DFT results

Fe₃Co₂Ga (P3̄m1, #164) by r²SCAN -> energy of formation -0.2 eV per atom